According to PET-OMAD-S (machine-learned potential), orthorhombic MgGeAsP in No. 24 has a Hill shear modulus of 26.81 GPa, an E_Hill of 69.95 GPa, a frequency of the highest optical mode at Γ in the computed cell of 359.4 1/cm, a νH of 0.305, a longitudinal sound velocity vl (polycrystalline) of 5.128 km/s and a shear sound speed (polycrystalline) of 2.718 km/s.

According to r2SCAN+D3(BJ), the V_N^× defect (site 1 of 3) in triclinic GaAl5N3As3 in No. 1 (24-atom cell) has a DOS within ~0.4 eV of EF of 0.119 states/eV per atom.

According to HSE06, P substituting for Si (site 3 of 8) in GeSi7 in P-4m2 (3.57% P) has a calculated largest energy gap near the Fermi level of 0.589 eV and a calculated highest occupied to lowest unoccupied eigenvalue gap of 0.000 eV.

According to LDA, an orthorhombic CoAsO4(1 1 0) slab in No. 74 (6.0 Å film) (remark: doubtful: it includes the strain energy of another functional's geometry) has a surface energy per unit area of 1.3 J m-2.

At the BEEF-vdW level, a hexagonal Ca3RhGa3Ge2(10-10) slab in No. 189 (11.9 Å film) shows a DOS within ~0.2 eV of EF of 0.596 states/eV per atom.

According to r2SCAN, monoclinic CsUO3Br in No. 11 has an average volume per atom of 24 A^3/atom.

According to r2SCAN, the Ag_Al^× defect (12-fold site) in monoclinic YAg4Al8 in No. 12 (26-atom cell) has an average nearest-neighbor outward relaxation at the defect site of 0.003 Å and a maximum displacement of a host atom from its unrelaxed position of 0.105 Å.

At the PBEsol level, the Vac_V^× defect in orthorhombic TaV2Si6 in No. 21 (36-atom cell, from the pure elements) shows a formation energy of 3.4 eV.

In experiments on InP (F-43m), the surface energy is 0.86 J/m² (single crystal, (110) face, indentation bend fracture). At the PET-OMat-S (machine-learned potential) level, a tetragonal InP(1 0 0) slab in No. 136 (7.2 Å film) shows a surface energy per unit area of 0.4 J m-2.

At the r2SCAN level, the (100) surface of NbGeAs in P4/nmm (10.7 Å film) shows an avg. NN distance rNN of 2.625 Å, an extent of the slab's atomic coordinates along the surface normal of 9.268 Å and a smallest interatomic separation of 2.566 Å.

According to HISS+SOC, a tetragonal LaVO4(0 0 1) slab in No. 88 (8.9 Å film) has an electron affinity χ of 3.2 eV.

According to r2SCAN, a tetragonal Y5ScAl4(1 1 0) slab in No. 123 (10.1 Å film) has a calculated VBM–CBM gap of 0.0 eV.

At the HSE06 level, the (110) surface of CoPt2Ni4 in C2/m (10.0 Å film) shows a work function of 4.3 eV.

At the PBEsol level, the Cr_Fe defect in tetragonal PdFeCl4 in No. 82 (1 in 4) shows a substitution energy E_sub of 0.2 eV.

According to r2SCAN, orthorhombic Cs2RbMg12As9 in No. 65 has a formation energy per atom of -0.8 eV atom⁻¹.

At the PBEsol level, the Al_Zn defect (next to 3 S and 1 Te) in rhombohedral Zn4SSeTe2 in No. 160 (1 in 16) shows a calculated largest energy gap near the Fermi level of 0.263 eV and a calculated highest occupied to lowest unoccupied eigenvalue gap of 0.000 eV.